Computed values

Crystal	System	Method	Remark	Computed first moment of the majority-spin V d-derived in-gap band, measured from the VBM [eV]	Computed bottom of the majority-spin V d level in the gap, above the valence band edge [eV]	Computed highest energy of the majority-spin V d-like gap state above the top of the valence band [eV]	Filling fraction of the majority-spin V d state in the bandgap [%]	V character of the majority spin in-gap V d level [%]
V-substituted ZnO (P63mc, Zn-site dopant fraction 1.39%, dopant density 5.9×10²⁰ cm⁻³)	neutral dopants on a regular lattice, r2SCAN cell of the dopant-free crystal, SOC off	LAK on r2SCAN geometries	not checked against measurements	1.20	1.19	1.20	100	80